First-principles data

1. double perovskite Ba2InTaO6, In vacancy, in the growth that favours it most: r2SCAN with HSE06 band edges formation energy E_f of the defect with charge +1 for a Fermi level at the top of the valence band 3.51 eV
2. Ba2AlNbO6 in Fm-3m, Ti dopant on a Nb site, in the growth that favours it most: r2SCAN with HSE06 band edges formation energy E_f of the defect with charge 0 for a Fermi level at the top of the valence band 1.58 eV, formation energy E_f of the defect with charge -1 for a Fermi level at the top of the valence band 2.47 eV
3. AgCu2NbSe4 in P-42m, Gd on Ag's site, in the growth that favours it most: r2SCAN+rVV10 with HSE06 band edges formation energy E_f of the defect with charge +2 for a Fermi level at the top of the valence band 1.62 eV
4. Hf3O3N2 in Cm, S dopant on a N site, site 2a at 0.82 0 0.06, in the growth that favours it most: r2SCAN with HSE06 band edges formation energy E_f of the defect with charge +1 for a Fermi level at the top of the valence band -1.12 eV